{"formula": "Sn3SeTe2", "sg": "Immm, No. 71", "xc": "PBEsol", "formation energy from the elements [eV per atom]": -0.3}
{"formula": "BaSc2ZnSe5", "sg": "I4/mcm, No. 140", "xc": "PBEsol", "formation energy from the elements [eV per atom]": -1.5}
{"formula": "BaZn2AgGe", "sg": "I4mm, No. 107", "xc": "r2SCAN", "formation energy from the elements [eV per atom]": -0.3}
{"formula": "YbMn2Sb2", "sg": "P-3m1", "xc": "r2SCAN", "formation energy from the elements [eV per atom]": -0.6}